Crystal; Space group; Functional; Mean distance from the Y site to its 8 nearest neighbours [Å]
Y₂TaNbO₈; P2; r2SCAN; 2.367
Y₂Bi₄O₉; C2/m; r2SCAN; 2.408